DFT results

- chalcopyrite magnesium silicon nitride, uniaxial strain ∥ [001]: +1%, transverse dimensions constant: revPBE (remark: doubtful: the differences between the cells may be largely numerical noise or rounding) electron effective mass 0.42 m_e
- YInSe$_{2}$Cl$_{2}$, two-dimensional structure, with the lattice vectors of YInTe$_{2}$Cl$_{2}$: GGA-PBEsol electron effective mass 0.51 m_e
- Sc$_{2}$Cd$_{3}$SnO$_{8}$ (space group Cm): GGA-PBEsol electron effective mass 0.30 m_e
- Pb$_{2}$TiSnO$_{6}$ (space group Pmm2), uniaxial strain ∥ [100]: +1%, transverse dimensions constant: r²SCAN electron effective mass 0.64 m_e